Hf2TaNi2Si3 (Cm), -2.4% biaxial strain in the (001) plane, other dimensions held; PBE; DOS within ~0.4 eV of EF 0.418 states/eV per atom
Mn2SeTe (P-4m2); LDA (remark: not the ground state); average Fermi velocity 1.991 10⁵ m/s; largest on-site spin moment 4.253 μ_B
LiGaS2 (P3m1); LDA (remark: without LO-TO splitting); highest optical phonon frequency at Γ 496 cm^-1
cubic SrTiO3; PET-MAD-S 1.6 (machine-learned potential); longitudinal wave velocity of the polycrystalline aggregate 8.017 km/s; polycrystalline shear wave velocity 4.738 km/s; Debye temperature ΘD from the average sound velocity 684.1 K [experimental value: longitudinal speed of sound = 8.03 km/s (perovskite structure, polycrystal), transverse speed of sound = 4.77 km/s (perovskite, isotropic aggregate), Debye temperature = 689.6 K (perovskite, 298 K, from elastic constants, from room-temperature elastic constants)]